Computed values

formula	theory	remark	static k value
a-Zr31.6La2.7O62.4N3.3	DFT (r2SCAN)	a learned potential made the glass	23.5
amorphous germanium-arsenic-selenium (40 at.% Ge, 25 at.% As and 35 at.% Se)	DFT (r2SCAN)	a learned potential made the glass	16.7
a-Si25.1Al12.4O50N12.5	DFT (r2SCAN)	a learned potential made the glass	6.10
amorphous P5Se68S27	DFT (r2SCAN)	a learned potential made the glass	6.98
glassy Si–Ca–B–Al–O (15.9 at.% Si, 9.7 at.% Ca, 7.4 at.% B, 5.8 at.% Al and 61.2 at.% O)	DFT (r2SCAN)	a learned potential made the glass	6.79
amorphous indium-arsenic-tellurium (20 at.% In, 12 at.% As and 68 at.% Te)	DFT (r2SCAN)	a learned potential made the glass	31.0
a-Si16.2Al15.7Y10.6O28.7N28.7	DFT (r2SCAN)	a learned potential made the glass	11.5
amorphous germanium-antimony-selenium-sulfur (7 at.% Ge, 43 at.% Sb, 8 at.% Se and 42 at.% S)	DFT (r2SCAN)	a learned potential made the glass	20.4
a-La18Nb6.8Hf6.1Bi5O64	DFT (r2SCAN)	a learned potential made the glass	22.9
a-Si20.4B16.7O56.5N6.3	DFT (r2SCAN)	a learned potential made the glass	3.99
amorphous Si64B21P15 oxide	DFT (r2SCAN)	a learned potential made the glass	3.84
amorphous Ge25Sb20Se55	DFT (r2SCAN)	a learned potential made the glass	20.5